{"compound": "YInO3", "space_group": "P63/mmc", "system": "on the lattice of LaInO3", "method": "HSE06", "calculated lowest direct bandgap [eV]": 3.494}